formula  symmetry  case  method  remark  result
S4Se4Sn2TaZr  #12  -  LDA  -  density of states within about 0.4 eV of the Fermi energy 0.248 states/eV per atom
rubidium gold sulfide (RbAu3S2)  #164  cell parameters taken from RbAu3Se2  M06-2X  -  calculated minimum direct energy gap 5.117 eV
TaMnIrAl  F-43m  -  PBEsol  -  mean atomic volume 14 A^3/atom
barium scandium fluoride (BaScF5)  #123  -  PBEsol  doubtful  hole effective mass mh* harmonically averaged over directions 1.927 mₑ